Simulation summary

formula  symmetry  system  functional  remark  shortest Ir···Ir pair distance d_min [Å]
Fe₂₅Ir₂ intermetallic  Immm, orthorhombic  two dopants in close proximity  PBEsol  doubtful  2.562